* the gas-phase dissociative ionization e⁻ + In(SiH3)3 → In(SiH3)2 + SiH3⁺ + 2 e⁻: CCSD(T)//ωB97X-D3(BJ) (remark: not checked against measurements) thermodynamic threshold energy at 0 K 10.69 eV
* gas-phase SH⁺ formation via e⁻ + Y(SH)₂ → Y(SH) + SH⁺ + 2e⁻: CCSD(T)//ωB97X-D3(BJ) (remark: not checked against measurements) thermodynamic threshold energy at 0 K 13.83 eV
* the gas-phase dissociative electron attachment e⁻ + MgCl(OSiMe3) → Mg(OSiMe3)⁻ + Cl: ωB97M-V//ωB97X-D3(BJ) (remark: not checked against measurements) thermodynamic threshold energy at 0 K 3.39 eV
* the gas-phase ion-pair formation e⁻ + SiF3(OSiMe3) → SiF3⁻ + OSiMe3⁺ (rearranged) + e⁻: PBE0-D3(BJ)//ωB97X-D3(BJ) (remark: not checked against measurements) thermodynamic threshold energy at 0 K 9.76 eV
* gas-phase dipolar dissociation e⁻ + InH(NH₃) → InH⁻ + NH₃⁺ + e⁻: PBE0-D3(BJ)//ωB97X-D3(BJ) (remark: not checked against measurements) thermodynamic threshold energy at 0 K 10.03 eV
* the gas-phase ion-pair formation e⁻ + Y(SH)2 → Y(SH)⁺ + SH⁻ + e⁻: ωB97M-V//ωB97X-D3(BJ) (remark: not checked against measurements) thermodynamic threshold energy at 0 K 7.65 eV
* gas-phase dissociative ionization e⁻ + TiCl3(NHMe) → TiCl3 + NHMe⁺ (rearranged) + 2 e⁻: ωB97M-V//ωB97X-D3(BJ) (remark: not checked against measurements; unsure, as CCSD(T) disagrees) thermodynamic threshold energy at 0 K 9.00 eV
* reaction FeF(CO)₂(g) + e⁻ → Fe(CO)₂⁺(g) + F⁻(g) + e⁻: ωB97M-V//ωB97X-D3(BJ) (remark: not checked against measurements; a ground state's spin is unsure) thermodynamic threshold energy at 0 K 8.04 eV
* loss of F⁻ from MoHF₄ on gas-phase electron attachment to leave neutral MoHF₃: ωB97M-V//ωB97X-D3(BJ) (remark: not checked against measurements) thermodynamic threshold energy at 0 K 0.45 eV
* the gas-phase ion-pair formation e⁻ + Mo(NtBu)H2 → Mo(NtBu)H⁺ + H⁻ + e⁻: B2GP-PLYP-D3(BJ)//ωB97X-D3(BJ) (remark: not checked against measurements; spin-contaminated) thermodynamic threshold energy at 0 K 8.75 eV
* gas-phase ion-pair formation e⁻ + n-C3F7I → n-C3F7⁺ + I⁻ + e⁻, parent molecule: heptafluoro-1-iodopropane: r2SCAN-D4//ωB97X-D3(BJ) (remark: not checked against measurements) thermodynamic threshold energy at 0 K 8.26 eV
* gas-phase dissociative ionization e⁻ + Ir(EtCp)(CO)2 → Ir(CO)2 + EtCp⁺ + 2 e⁻: ωB97M-V//ωB97X-D3(BJ) (remark: not checked against measurements; a ground state's spin is unsure) thermodynamic threshold energy at 0 K 11.97 eV